Computed values

According to LAK, Ba2MgSe2I2 [I4/mmm] has a formation energy of -1.97 eV atom⁻¹.